Simulation summary

Crystal & System & Theory & Remark & Nuclear quadrupole coupling constant C_Q of ¹⁷O [MHz] \\
\hline
am-InGaZnO4 & O atom (bonded to 2 In and 1 Ga at 1.83 to 2.10 Å), defect-free, melt-quenched sample 6 & LAK on r2SCAN geometries & such values missed their lab check; a learned potential made the glass & 3.58 \\